Computed values

r²SCAN run on ThFeC (P4₂/mmc, No. 131) finished: maximum local magnetic moment = 2.10 Bohr magnetons, magnetization = 0.00 T, absolute spin polarisation at the Fermi level = 0.00 %, energy advantage of parallel spin alignment over the best alternative arrangement = -171.2 meV per magnetic atom
r²SCAN run on YCuSi2 (Cmcm) finished: ρ_ph(300 K) along the best-conducting direction (r2SCAN) = 17.24 μΩ-cm, resistivity anisotropy ρ_max/ρ_min (r2SCAN) = 1.30, phonon-limited resistivity at 77 K from the Ziman formula (r2SCAN) = 2.49 μΩ-cm, r2SCAN relative temperature coefficient of the electron-phonon resistivity, d(ln ρ)/dT, at 300 K = 0.390 % per K, Drude momentum relaxation time at T = 300 K calculated with r²SCAN = 17.2 fs, unscreened plasma frequency ω_p from the r²SCAN functional = 3.78 eV
r²SCAN+rVV10 run on CsTl3Sn4TeS5 (P21), (22-1) surface finished: specific surface energy = 0.30 J/m^2
perturbation theory (r²SCAN) run on BiSbTe4 (P3m1), temperature: 600, bands: hse06, carriers: holes, doping: 19 finished: AMSET input high-frequency relative permittivity = 24.1
HSE06 run on MgP₄Te (P2₁, No. 4) finished: calculated band gap = 0.68 eV
r²SCAN+rVV10 run on realgar (As4S4) (P21/c) finished: formation energy from the elements = -0.16 eV per atom [observed: formation enthalpy -138.1 kJ/mol (298 K)]
Meep, on r²SCAN with the gap of HSE06 run on Bi₂S₃ (Pnma, No. 62) finished: wire-grid polarizer extinction ratio at 193 nm = 14.6 dB, optical transmission through the wire-grid polarizer (WGP) at 193 nm = 30 %
Boltzmann equation in PET-MAD, on a structure that the potential relaxed and DFT didn't run on NaNi3CoO8 (R-3m), temperature: 300 finished: isotropic average of the lattice thermal conductivity κ_l at 300 K from MLP-based BTE calculations = 25.76 W/m-K, phonon thermal conductivity in the direction of highest conductivity at 300 K from Boltzmann transport calculations with an ML potential = 27.36 W/m-K, lattice thermal conductivity along the least conductive direction at 300 K (BTE, machine-learned potential) = 22.57 W/m-K, MLIP-based Boltzmann-transport lattice thermal conductivity anisotropy (highest/lowest direction) at 300 K = 1.21, mean lattice contribution to the thermal conductivity at 300 K with all elements monoisotopic (Boltzmann equation, machine-learnt potential) = 26.35 W/m-K, average phonon linewidth-to-frequency ratio at 300 K from the Boltzmann transport equation with a machine-learned interatomic potential = 0.57 %
PBEsol run on SrPd₂Sn (R3̄m, No. 166) finished: mass density = 7.45 g/cc, E_hull (compound itself excluded from the hull) = 14 meV/atom, N(E_F) = 0.51 per eV per atom
r²SCAN+rVV10 run on ordered Sr₁.₅Ca₁.₅Sn₀.₅Ge₀.₅S₄ (R3m, No. 160) finished: magnetic moment = 0.00 μB per atom
Boltzmann equation in r²SCAN+rVV10 run on Al2BiSb (I-42d) finished: lattice thermal conductivity anisotropy ratio κ_max/κ_min at 300 K (BTE, r2SCAN) = 1.13, worst-direction phonon thermal conductivity k_ph at 300 K (Boltzmann transport, r2SCAN) = 16.86 W/m-K, mean relative phonon linewidth at 300 K (dispersion-corrected r2SCAN) = 0.3 %, average lattice thermal conductivity at 300 K from the Boltzmann transport equation with r2SCAN = 18.29 W/m-K
r²SCAN run on AgSi₂AsP₂ (Cc, No. 9) finished: V/N = 20.1 Å3/atom
Boltzmann equation in r²SCAN run on KNa₈V₃O₃S₉ (Cmc2₁, No. 36) finished: off-diagonal share of the lattice thermal conductivity at 300 K from r2SCAN Boltzmann transport = 44.44 %, mean fractional phonon linewidth at T = 300 K from r²SCAN Boltzmann transport calculations = 7.52 %
r²SCAN run on BaCaFeN2 (C2/m) finished: incompressibility = 57 GPa
r²SCAN run on TiSnO₄ (I4₁md, No. 109) finished: formation energy from the elements = -2.55 eV per atom
optB86b-vdW run on BiInS₂ (P2₁/m, No. 11) finished: mass density = 6.14 g/cc, E_hull (compound itself excluded from the hull) = 23 meV/atom, N(E_F) = 0.15 per eV per atom
r²SCAN run on KTP-type KGa(PO₄)F finished: magnetic moment = 0.00 μB per atom
r²SCAN+rVV10 run on Co₂AlGe₂ (P4/nmm, No. 129) finished: magnetic moment = 0.00 μB per atom
r²SCAN+rVV10 run on Ag₃Au₃Ta₂Te₈ (R3m, No. 160), (0001)-oriented surface (remark: may be polar) finished: specific surface energy = 0.57 J/m^2
r²SCAN's bands fitted to HSE06's (with spin-orbit coupling) run on HgCd₂Te₃ (Cmc2₁, No. 36), temperature: 600, bands: hse06, carriers: holes, doping: 19 finished: HSE06 band gap of the underlying bands, including spin–orbit coupling = 0.76 eV
r²SCAN's bands fitted to HSE06's (with spin-orbit coupling) run on SnS (P2₁3, No. 198), temperature: 300, bands: hse06, carriers: holes, doping: 19 finished: HSE06 band gap of the underlying bands, including spin–orbit coupling = 2.07 eV
r²SCAN run on W₅NiIr₄ (Pmma, No. 51) finished: formation energy from the elements = -0.23 eV per atom
r²SCAN run on CdV₄O₁₁ (C2/m, No. 12) finished: V/N = 11.5 Å3/atom
r²SCAN+rVV10 run on Hg(IO₃)₂ (Pca2₁, No. 29) finished: calculated lowest direct bandgap = 2.95 eV